Simulation summary

Y2Pt2Bi in P4/mbm; r2SCAN; permittivity at 633 nm (ε1): -8.0; permittivity at 633 nm (ε2): 24
tetragonal ZrRu<sub>4</sub>Zn<sub>2</sub>Ge in P4/mmm, #123; r2SCAN; states at the Fermi level: 0.71 per eV per atom
ZrNbMn in Imma; r2SCAN; theoretical band gap: 0.00 eV
monoclinic CeP<sub>2</sub> in P2<sub>1</sub>/c, #14; r2SCAN; log moment slope with log volume: 0.87; hydrostatic bulk modulus: 64.7 GPa
rhombohedral Na<sub>4</sub>Pu<sub>3</sub>ZrS<sub>8</sub> in R-3m, #166; r2SCAN; formation energy: -1.88 eV per atom
P4N3Cl11 in R3; r²SCAN+rVV10 shifted to the HSE06 gap; onset of direct absorption at 1 per μm: 4.29 eV; theoretical onset above band gap: 0.01 eV; onset of direct absorption at 10 per μm: 4.37 eV; direct absorption at 589 nm: 0.00 per μm; efficiency of an ideal solar cell 0.5 μm thick by direct absorption: 0.0 %
CoRh4Ir4 in I4/mmm; r2SCAN; sizes of spin moments (with spin-orbit coupling, Co): 1.94 μB; sizes of spin moments (with spin-orbit coupling, Ir): 0.15 μB
LaCo3Ni2 in P6/mmm; r2SCAN; states at the Fermi level per eV per atom of its element (La 5d): 0.35; states at the Fermi level per eV per atom of its element (La 4f): 0.075; states at the Fermi level per eV per atom of its element (Co 3d): 1.03; states at the Fermi level per eV per atom of its element (Ni 3d): 0.62
VCuSn2 in P4/nmm; r2SCAN; electrons per atom (filled shells, V 3d): 4.0; band centre from the Fermi level (filled shells, V 3d): -1.35 eV; electrons per atom (filled shells, Cu 3d): 9.7; band centre from the Fermi level (filled shells, Cu 3d): -3.39 eV; electrons per atom (filled shells, Sn 5s): 1.5; band centre from the Fermi level (filled shells, Sn 5s): -7.62 eV
hexagonal Ca<sub>3</sub>Mg<sub>2</sub>Ag<sub>3</sub> in P6<sub>3</sub>/mcm, #193; r2SCAN; volume: 25.0 Å³ per atom
orthorhombic SrPtZn<sub>2</sub> in Cmcm, #63; r2SCAN; states at the Fermi level: 0.47 per eV per atom
tetragonal LaScPt<sub>2</sub>Al in I-4m2, #119; r2SCAN; quadrupole coupling size (Sc): 14.3 MHz; highest NQR line (Sc): 3.06 MHz; field gradient Vzz (Al): 0.19 ×10²¹ V/m²; field gradient's asymmetry (Al): 0.00; quadrupole coupling size (Al): 0.659 MHz; highest NQR line (Al): 0.198 MHz
rhombohedral TlH<sub>3</sub>Cl<sub>6</sub> in R3m, #160; HSE06; theoretical least direct gap: 3.15 eV; theoretical band gap with spin-orbit coupling: 3.01 eV; theoretical least direct gap with spin-orbit coupling: 3.17 eV
cubic TiFeCoSi in F-43m, #216; r2SCAN; formation energy: -0.57 eV per atom
trigonal Ca<sub>2</sub>MgZn<sub>6</sub> in P-3m1, #164; r2SCAN; interband ε2 (3 eV): 5.5; interband ε2 (5 eV): 3.3
monoclinic Ca<sub>3</sub>Pd<sub>7</sub>Bi<sub>4</sub> in C2/m, #12; r2SCAN; formation energy: -0.60 eV per atom